DFT results

compound & system & method & remark & result \\
\hline
bare Ru(0001) & reaction [C2H3O2]* + TiCl4 → Cl* + [C2H3O2]TiCl3* at a full inhibitor layer of acetic acid (bound by AcOH → C2H3O2* + ½ H2; 7.6 per nm²), 1.57 nm² cell & r2SCAN+rVV10 & not checked against measurements; a chelated product may be lower; a product has no bond to the surface, and might desorb & adsorbed-product state energy with respect to the isolated reactants -0.99 eV \\
the reaction SiH2SiH2* → 2 SiH2* on Mo(111) & - & RPBE//rev-vdW-DF2 & not checked against measurements & reaction energy with each species adsorbed separately -1.25 eV \\